CaMg5ZnCu (space group C2/m) was studied in GGA-PBEsol, where its energy of formation equals -0.07 eV/atom.